Calculated properties

Formula  Space group  System  Functional  Remark  Isotropic hyperfine coupling constant of ¹⁷⁷Hf [MHz]  Dipolar ¹⁷⁷Hf hyperfine coupling constant T (A∥ = a_iso + 2T) [MHz]
HfO2  Pca21  interstitial O next to interstitial O, charge -1, spin 1/2, about C1 symmetry, nucleus: Hf with 7 O at 2.05 to 2.24 Å, 2.05 Å from the atom with the most spin  r2SCAN on HSE06 geometries  this charge is never the stable one; the electron may be partly the host's own; the isotropic part lacks core polarization  -12.1  -0.42
ordered Hf0.5Zr0.5O2  #7  vacancy–tungsten complex (VO–WHf), polar orthorhombic phase, Hf and Zr in alternate (001) planes, charge +1, spin 1/2, on the O site with 2 Hf and 2 Zr at a mean 2.19 Å, about C1 symmetry, nucleus: Hf with 7 O at 2.04 to 2.24 Å, 3.5 Å from the atom with the most spin  DD-PBE0 on HSE06 geometries  hardly checked against measurements for such a metal; the isotropic part lacks core polarization  16.3  0.75